Relaxed structures from a DFT study of Cu on Ga's site at the Sb core of the 90° Shockley partial in GaSb (F-43m)

They can include metastable forms and reference structures, such as a clean host or a free molecule. Learned potentials proposed many of the starting structures, and made any amorphous part.

The defect in the dipole's cell (CuGa287Sb288, charge -1, net moment 0.9 μB), relaxed in r2SCAN:
576
Lattice="21.2393 -21.3152 0.0118 23.7565 21.3152 -0.032 0 0 17.3492" pbc="T T T"
Sb 22.116 -18.204 0.013
Ga 24.592 -17.303 0.011
Sb 16.969 -14.638 0.011
Sb 24.488 -14.647 0.008
Ga 19.479 -13.749 0.014
Ga 26.955 -13.707 0
Sb 11.879 -11.093 0.021
Sb 19.44 -11.087 0.011
Ga 21.951 -10.207 0.006
Sb 21.977 -7.547 0.011
Ga 24.488 -6.664 0.001
Ga 9.304 -6.614 0.016
Ga 16.982 -6.645 0.001
Sb 31.957 -4.08 0.001
Sb 24.617 -4.002 0.002
Sb 9.213 -3.947 0.018
Ga 4.144 -3.097 0.018
Ga 19.661 -3.11 0
Sb 20.016 -0.463 0
Ga 1.223 0.452 0.034
Sb 22.86 3.1 -0.005
Sb 38.343 3.058 0.005
Sb 15.522 3.236 -0.005
Ga 25.385 4.006 -0.005
Ga 40.838 4.016 -0.01
Ga 18.001 4.056 -0.001
Sb 33.096 6.605 0.024
Sb 18.069 6.688 0.002
Sb 25.503 6.665 -0.003
Ga 28.024 7.547 0.002
Ga 35.625 7.524 -0.005
Ga 20.553 7.564 -0.004
Sb 20.575 10.21 -0.001
Sb 28.064 10.213 -0.002
Ga 15.607 11.044 0.028
Ga 23.06 11.108 -0.008
Ga 30.58 11.101 0.011
Sb 23.023 13.764 -0.011
Sb 30.556 13.773 -0.005
Ga 18.055 14.565 -0.012
Ga 25.513 14.658 -0.013
Sb 25.406 17.317 -0.019
Ga 20.393 18.177 -0.016
Sb 3.768 -0.441 0.098
Ga 8.598 0.44 0.077
Ga 33.071 3.909 0.07
Sb 15.589 13.679 0.067
Ga 34.454 -3.284 0.174
Ga 14.952 0.677 0.337
Sb 34.98 -0.699 0.695
Ga 12.661 0.669 1.335
Sb 37.621 -0.666 1.917
Sb 13.229 -3.854 2.004
Sb 11.878 3.16 2.022
Sb 30.629 -11.09 2.138
Ga 28.224 -6.687 2.145
Ga 13.171 -6.544 2.095
Ga 15.86 -3.043 2.142
Sb 31.104 -0.51 2.115
Sb 23.735 -0.449 2.15
Ga 26.289 0.451 2.088
Ga 42.505 0.47 2.14
Ga 7.03 4.065 2.12
Ga 14.293 4.146 2.131
Ga 9.42 7.6 2.096
Ga 24.116 18.195 2.148
Sb 18.383 -18.193 2.179
Ga 20.872 -17.291 2.182
Sb 20.749 -14.639 2.177
Sb 28.19 -14.613 2.151
Ga 15.652 -13.795 2.18
Ga 23.243 -13.752 2.173
Sb 15.647 -11.105 2.172
Sb 23.202 -11.098 2.17
Ga 33.135 -10.286 2.158
Ga 10.62 -10.159 2.193
Ga 18.172 -10.207 2.181
Ga 25.695 -10.202 2.167
Sb 33.112 -7.663 2.164
Sb 25.72 -7.551 2.166
Sb 10.632 -7.459 2.18
Sb 18.207 -7.534 2.189
Ga 20.737 -6.661 2.18
Sb 5.454 -3.962 2.195
Sb 20.868 -3.997 2.184
Sb 28.307 -4.027 2.159
Ga 37.996 -3.283 2.167
Ga 30.807 -3.176 2.174
Ga 23.4 -3.101 2.166
Ga 7.962 -3.014 2.23
Sb 16.415 -0.427 2.241
Ga 18.91 0.445 2.201
Ga 5.08 0.464 2.249
Sb 4.594 3.107 2.169
Sb 19.154 3.1 2.169
Sb 26.641 3.101 2.152
Ga 36.927 3.855 2.167
Ga 21.651 3.998 2.167
Ga 29.211 3.964 2.161
Sb 29.296 6.642 2.163
Sb 36.881 6.568 2.157
Sb 21.767 6.654 2.164
Sb 14.354 6.756 2.166
Ga 31.839 7.507 2.206
Ga 16.851 7.558 2.174
Ga 24.264 7.56 2.165
Sb 16.858 10.188 2.188
Sb 24.307 10.22 2.164
Sb 31.867 10.204 2.179
Ga 19.333 11.083 2.171
Ga 26.81 11.117 2.164
Sb 19.297 13.73 2.17
Sb 26.789 13.782 2.159
Ga 21.767 14.633 2.162
Ga 29.295 14.687 2.166
Sb 21.649 17.287 2.15
Sb 23.769 20.854 2.159
Ga 35.588 -6.829 2.274
Sb 34.284 3.002 2.291
Sb 35.553 -4.194 2.37
Sb 7.672 -0.351 2.413
Ga 33.548 0.43 2.612
Sb 12.67 -0.371 3.868
Ga 12.077 -2.968 4.226
Sb 41.221 -0.467 4.246
Ga 29.878 0.434 4.238
Ga 38.643 0.444 4.201
Ga 10.673 4.113 4.222
Sb 22.125 -18.2 4.35
Sb 16.966 -14.651 4.343
Sb 24.481 -14.65 4.343
Ga 19.478 -13.76 4.344
Ga 26.961 -13.759 4.336
Sb 19.445 -11.099 4.342
Sb 26.91 -11.115 4.335
Ga 29.397 -10.25 4.319
Ga 14.39 -10.157 4.33
Ga 21.956 -10.215 4.34
Sb 21.991 -7.556 4.339
Sb 29.383 -7.618 4.329
Sb 14.406 -7.461 4.303
Ga 31.89 -6.862 4.334
Ga 24.499 -6.663 4.335
Sb 31.877 -4.242 4.333
Sb 24.614 -4.006 4.331
Ga 19.625 -3.087 4.349
Ga 27.124 -3.12 4.328
Sb 27.388 -0.462 4.301
Ga 1.244 0.462 4.328
Sb 15.442 3.101 4.275
Sb 22.874 3.102 4.333
Sb 38.313 3.091 4.32
Sb 8.204 3.233 4.323
Ga 17.93 3.982 4.333
Ga 25.4 4.002 4.323
Ga 40.835 4.003 4.308
Sb 18.041 6.634 4.339
Sb 10.656 6.741 4.251
Sb 25.518 6.669 4.327
Ga 20.529 7.529 4.332
Ga 35.625 7.508 4.336
Ga 13.133 7.598 4.335
Ga 28.039 7.563 4.326
Sb 13.12 10.218 4.339
Sb 20.566 10.181 4.332
Sb 28.088 10.238 4.327
Ga 23.049 11.091 4.333
Ga 30.61 11.148 4.337
Sb 23.019 13.748 4.329
Sb 30.619 13.838 4.328
Ga 18.055 14.588 4.346
Ga 25.505 14.643 4.326
Sb 25.384 17.3 4.319
Ga 20.402 18.195 4.315
Ga 24.601 -17.298 4.351
Sb 11.879 -11.105 4.355
Ga 16.952 -6.606 4.353
Ga 9.386 -6.494 4.358
Sb 39.212 -4.079 4.362
Sb 17.048 -3.933 4.362
Sb 9.411 -3.782 4.359
Ga 4.112 -3.112 4.351
Sb 3.754 -0.453 4.351
Sb 19.995 -0.44 4.422
Ga 15.157 0.431 4.391
Ga 22.548 0.45 4.358
Sb 30.436 3.056 4.357
Sb 33.09 6.591 4.405
Ga 15.622 11.028 4.365
Sb 15.606 13.655 4.406
Ga 34.289 -3.305 4.543
Ga 33.055 3.892 4.467
Ga 8.787 0.666 4.686
Sb 33.799 -0.706 5.07
Ga 11.071 0.656 5.691
Sb 31.147 -0.685 6.263
Sb 37.658 -0.513 6.434
Ga 42.486 0.454 6.419
Sb 11.822 3.145 6.372
Ga 9.431 7.585 6.441
Sb 18.356 -18.205 6.514
Ga 20.853 -17.306 6.517
Sb 20.737 -14.649 6.517
Sb 28.189 -14.605 6.521
Ga 23.234 -13.764 6.515
Ga 15.699 -13.743 6.511
Sb 15.67 -11.071 6.494
Sb 23.191 -11.109 6.513
Sb 30.633 -11.096 6.492
Ga 33.126 -10.251 6.521
Ga 10.621 -10.165 6.523
Ga 18.193 -10.196 6.508
Ga 25.684 -10.218 6.505
Sb 25.702 -7.569 6.508
Sb 33.106 -7.627 6.532
Sb 10.632 -7.467 6.523
Sb 18.225 -7.533 6.501
Ga 20.751 -6.66 6.504
Ga 28.205 -6.724 6.517
Ga 13.166 -6.549 6.493
Sb 28.258 -4.076 6.507
Sb 5.427 -3.997 6.51
Sb 20.882 -4.002 6.501
Sb 13.217 -3.855 6.481
Ga 30.754 -3.293 6.497
Ga 37.952 -3.182 6.512
Ga 23.413 -3.107 6.505
Ga 7.923 -3.042 6.507
Sb 23.759 -0.457 6.515
Ga 26.269 0.469 6.495
Sb 4.594 3.12 6.51
Sb 19.13 3.09 6.507
Sb 26.622 3.116 6.503
Ga 14.309 4.005 6.461
Ga 21.642 3.985 6.498
Ga 29.172 4.003 6.496
Ga 37.033 3.984 6.527
Ga 7.041 4.077 6.519
Sb 21.761 6.646 6.502
Sb 14.334 6.652 6.483
Sb 29.281 6.669 6.504
Sb 36.946 6.655 6.502
Ga 16.821 7.522 6.507
Ga 24.263 7.545 6.497
Ga 31.817 7.545 6.541
Sb 16.848 10.161 6.529
Sb 24.303 10.206 6.499
Sb 31.858 10.228 6.515
Ga 19.328 11.054 6.5
Ga 26.807 11.098 6.498
Sb 19.307 13.7 6.496
Sb 26.777 13.761 6.494
Ga 21.766 14.64 6.494
Ga 29.28 14.658 6.492
Sb 21.653 17.299 6.488
Ga 24.123 18.207 6.487
Sb 23.796 20.87 6.463
Ga 35.596 -6.818 6.581
Ga 15.813 -3.003 6.555
Sb 7.333 -0.426 6.612
Ga 18.682 0.45 6.582
Ga 4.853 0.459 6.557
Sb 34.516 3.054 6.637
Sb 35.559 -4.184 6.657
Sb 16.076 -0.344 6.737
Ga 35.228 0.475 6.957
Sb 11.069 -0.403 8.203
Ga 30.145 0.443 8.547
Sb 14.442 -7.511 8.639
Ga 11.715 -2.998 8.553
Sb 27.56 -0.467 8.596
Sb 41.38 -0.47 8.625
Ga 38.894 0.428 8.554
Sb 30.474 3.09 8.636
Ga 10.688 4.097 8.558
Sb 10.648 6.724 8.611
Ga 13.135 7.561 8.646
Sb 22.116 -18.204 8.688
Ga 24.592 -17.303 8.686
Sb 16.969 -14.638 8.685
Sb 24.488 -14.647 8.683
Ga 19.479 -13.749 8.688
Ga 26.955 -13.707 8.677
Sb 11.879 -11.093 8.695
Sb 19.44 -11.087 8.683
Sb 26.926 -11.068 8.678
Ga 14.402 -10.19 8.668
Ga 21.951 -10.206 8.681
Ga 29.422 -10.195 8.668
Sb 29.44 -7.552 8.691
Sb 21.978 -7.547 8.678
Ga 24.488 -6.664 8.679
Ga 31.963 -6.746 8.734
Ga 9.303 -6.614 8.692
Ga 16.982 -6.644 8.675
Sb 31.952 -4.079 8.714
Sb 39.202 -4.11 8.656
Sb 17.107 -3.982 8.669
Sb 24.618 -4.001 8.677
Sb 9.213 -3.947 8.693
Ga 4.144 -3.097 8.693
Ga 19.661 -3.11 8.676
Ga 27.137 -3.115 8.683
Sb 20.016 -0.462 8.676
Ga 1.223 0.452 8.709
Ga 22.532 0.452 8.659
Sb 8.268 3.118 8.658
Sb 22.86 3.1 8.671
Sb 38.344 3.058 8.681
Sb 15.522 3.236 8.674
Ga 33.073 3.908 8.746
Ga 25.385 4.006 8.672
Ga 40.839 4.016 8.665
Ga 18.001 4.057 8.675
Sb 33.096 6.604 8.698
Sb 18.068 6.688 8.68
Sb 25.503 6.665 8.673
Ga 28.024 7.547 8.677
Ga 35.625 7.525 8.669
Ga 20.553 7.564 8.671
Sb 13.123 10.185 8.661
Sb 20.575 10.21 8.677
Sb 28.064 10.213 8.674
Ga 15.609 11.043 8.692
Ga 23.06 11.108 8.667
Ga 30.58 11.101 8.687
Sb 15.59 13.676 8.74
Sb 23.023 13.765 8.666
Sb 30.556 13.773 8.671
Ga 18.054 14.563 8.653
Ga 25.513 14.658 8.664
Sb 25.406 17.317 8.656
Ga 20.394 18.177 8.658
Sb 3.767 -0.442 8.773
Ga 8.597 0.439 8.752
Ga 34.45 -3.287 8.879
Ga 14.953 0.678 9.014
Sb 34.978 -0.7 9.38
Ga 12.662 0.67 10.01
Sb 37.621 -0.672 10.592
Sb 13.229 -3.853 10.679
Sb 11.878 3.162 10.699
Sb 28.192 -14.608 10.828
Ga 23.241 -13.753 10.848
Sb 15.648 -11.104 10.846
Sb 23.198 -11.101 10.845
Sb 30.638 -11.072 10.835
Ga 25.687 -10.201 10.85
Ga 33.135 -10.218 10.82
Sb 25.711 -7.553 10.84
Ga 13.173 -6.544 10.77
Sb 28.321 -4.044 10.839
Ga 37.983 -3.293 10.844
Ga 23.402 -3.104 10.844
Ga 15.861 -3.042 10.817
Sb 23.737 -0.451 10.825
Sb 31.11 -0.515 10.792
Ga 26.291 0.449 10.769
Ga 42.502 0.468 10.816
Sb 4.594 3.109 10.844
Sb 19.154 3.102 10.846
Sb 26.642 3.1 10.827
Ga 36.927 3.857 10.843
Ga 21.651 3.999 10.843
Ga 29.212 3.963 10.837
Ga 7.031 4.069 10.794
Ga 14.291 4.153 10.807
Sb 29.297 6.641 10.837
Sb 36.882 6.569 10.831
Sb 21.766 6.655 10.841
Sb 14.35 6.764 10.845
Ga 9.42 7.616 10.774
Ga 16.846 7.566 10.848
Ga 24.264 7.561 10.841
Sb 24.305 10.221 10.84
Ga 19.324 11.086 10.844
Ga 26.809 11.117 10.839
Sb 19.285 13.732 10.845
Sb 26.787 13.782 10.836
Ga 21.757 14.632 10.836
Ga 29.294 14.687 10.842
Sb 21.647 17.287 10.826
Ga 24.114 18.195 10.823
Sb 23.768 20.854 10.833
Sb 18.381 -18.194 10.854
Ga 20.871 -17.293 10.857
Sb 20.747 -14.641 10.852
Ga 15.653 -13.794 10.855
Ga 10.621 -10.159 10.868
Ga 18.173 -10.207 10.855
Sb 33.049 -7.611 10.947
Sb 10.634 -7.459 10.855
Sb 18.209 -7.534 10.861
Ga 35.534 -6.859 10.928
Ga 20.739 -6.661 10.852
Ga 28.219 -6.713 10.891
Sb 5.454 -3.962 10.87
Sb 20.87 -3.997 10.858
Ga 30.827 -3.186 10.924
Ga 7.963 -3.014 10.905
Sb 16.416 -0.426 10.917
Ga 18.91 0.446 10.877
Ga 5.079 0.465 10.924
Ga 31.84 7.506 10.88
Sb 16.848 10.197 10.865
Sb 31.867 10.203 10.853
Sb 34.288 3.003 10.966
Sb 35.548 -4.216 11.062
Sb 7.671 -0.35 11.088
Ga 33.545 0.434 11.299
Sb 12.671 -0.37 12.543
Ga 12.077 -2.967 12.901
Sb 41.217 -0.469 12.921
Ga 29.882 0.432 12.913
Ga 38.638 0.441 12.875
Ga 10.673 4.118 12.898
Sb 10.655 6.749 12.928
Sb 22.124 -18.201 13.025
Ga 24.6 -17.299 13.025
Sb 16.965 -14.652 13.018
Sb 24.479 -14.651 13.017
Ga 19.477 -13.761 13.018
Ga 26.958 -13.753 13.01
Sb 11.88 -11.104 13.029
Sb 19.443 -11.1 13.017
Sb 26.913 -11.111 13.009
Ga 14.391 -10.156 13.004
Ga 21.953 -10.217 13.014
Ga 29.38 -10.179 12.993
Sb 21.985 -7.558 13.013
Sb 29.504 -7.564 13.005
Sb 14.409 -7.461 12.978
Cu 31.886 -6.866 13.012
Ga 24.492 -6.669 13.009
Ga 16.957 -6.607 13.027
Ga 9.387 -6.494 13.032
Sb 31.876 -4.375 13.005
Sb 39.208 -4.082 13.037
Sb 24.619 -4.01 13.006
Sb 17.049 -3.934 13.037
Sb 9.411 -3.782 13.034
Ga 4.112 -3.111 13.026
Ga 19.627 -3.088 13.023
Ga 27.133 -3.132 13.001
Sb 3.753 -0.451 13.026
Sb 27.393 -0.47 12.976
Ga 22.55 0.448 13.032
Ga 1.242 0.461 13.003
Sb 15.441 3.106 12.95
Sb 22.875 3.101 13.007
Sb 30.438 3.054 13.033
Sb 38.312 3.09 12.995
Sb 8.203 3.237 12.997
Ga 17.929 3.987 13.008
Ga 25.402 4.002 12.998
Ga 40.834 4.002 12.982
Sb 18.036 6.64 13.014
Sb 25.518 6.668 13.002
Ga 20.526 7.532 13.007
Ga 35.626 7.509 13.01
Ga 13.127 7.625 13.009
Ga 28.04 7.561 13.001
Sb 13.098 10.247 13.012
Sb 20.559 10.185 13.007
Sb 28.088 10.236 13.002
Ga 15.602 11.045 13.039
Ga 23.044 11.092 13.008
Ga 30.61 11.147 13.011
Sb 23.01 13.749 13.004
Sb 30.62 13.838 13.003
Ga 18.029 14.582 13.021
Ga 25.499 14.643 13.001
Sb 25.383 17.3 12.993
Ga 20.397 18.193 12.989
Sb 19.997 -0.441 13.097
Ga 15.158 0.434 13.066
Ga 33.056 3.893 13.14
Sb 33.091 6.593 13.08
Sb 15.574 13.67 13.08
Ga 34.231 -3.329 13.215
Ga 8.787 0.67 13.36
Sb 33.8 -0.717 13.746
Ga 11.071 0.658 14.364
Sb 31.147 -0.696 14.933
Sb 11.823 3.147 15.046
Sb 30.641 -11.074 15.143
Sb 33.052 -7.57 15.097
Ga 28.198 -6.752 15.119
Ga 30.767 -3.311 15.105
Sb 37.653 -0.514 15.109
Ga 42.483 0.453 15.093
Ga 14.309 4.014 15.134
Ga 9.429 7.605 15.113
Sb 23.794 20.869 15.139
Sb 18.354 -18.206 15.188
Ga 20.851 -17.308 15.192
Sb 20.735 -14.651 15.192
Sb 28.19 -14.599 15.193
Ga 23.231 -13.766 15.189
Ga 15.699 -13.742 15.185
Sb 15.671 -11.07 15.17
Sb 23.186 -11.112 15.188
Ga 10.622 -10.165 15.197
Ga 18.193 -10.196 15.183
Ga 25.676 -10.217 15.172
Ga 33.125 -10.182 15.204
Sb 25.691 -7.572 15.184
Sb 10.633 -7.467 15.197
Sb 18.227 -7.533 15.178
Ga 20.753 -6.661 15.181
Ga 13.168 -6.549 15.167
Sb 28.267 -4.096 15.176
Sb 5.427 -3.996 15.185
Sb 20.883 -4.003 15.176
Sb 13.218 -3.855 15.155
Ga 37.94 -3.186 15.183
Ga 23.415 -3.11 15.175
Ga 7.923 -3.041 15.181
Ga 15.814 -3.004 15.229
Sb 23.761 -0.46 15.189
Ga 4.853 0.461 15.232
Ga 26.272 0.466 15.165
Sb 4.595 3.123 15.184
Sb 19.13 3.091 15.18
Sb 26.623 3.114 15.177
Ga 21.642 3.985 15.171
Ga 29.173 4 15.171
Ga 37.033 3.986 15.201
Ga 7.043 4.081 15.194
Sb 21.76 6.647 15.174
Sb 14.329 6.663 15.154
Sb 29.282 6.667 15.179
Sb 36.947 6.657 15.177
Ga 16.817 7.531 15.183
Ga 24.263 7.545 15.171
Ga 31.818 7.545 15.215
Sb 16.836 10.171 15.202
Sb 24.302 10.206 15.172
Sb 31.859 10.228 15.189
Ga 19.32 11.056 15.177
Ga 26.806 11.098 15.171
Sb 19.294 13.702 15.171
Sb 26.776 13.761 15.167
Ga 21.756 14.639 15.17
Ga 29.28 14.658 15.165
Sb 21.651 17.299 15.162
Ga 24.121 18.206 15.162
Ga 35.542 -6.846 15.275
Sb 35.553 -4.199 15.311
Sb 7.333 -0.424 15.286
Ga 18.683 0.45 15.255
Sb 34.516 3.059 15.312
Sb 16.077 -0.344 15.411
Ga 35.223 0.479 15.623
Sb 11.068 -0.403 16.875
Ga 11.715 -2.997 17.226
Ga 30.149 0.44 17.205
Ga 38.894 0.428 17.224
Ga 10.688 4.098 17.231
Sb 26.926 -11.068 17.344
Ga 14.402 -10.19 17.343
Ga 29.422 -10.193 17.315
Sb 29.44 -7.55 17.321
Sb 14.442 -7.511 17.315
Ga 31.965 -6.747 17.322
Sb 39.201 -4.108 17.326
Sb 17.107 -3.983 17.344
Ga 27.135 -3.115 17.33
Sb 27.561 -0.467 17.268
Sb 41.379 -0.47 17.301
Ga 22.532 0.451 17.331
Sb 8.268 3.118 17.332
Sb 30.474 3.088 17.312
Sb 10.647 6.726 17.278
Ga 13.135 7.563 17.322
Sb 13.122 10.187 17.324
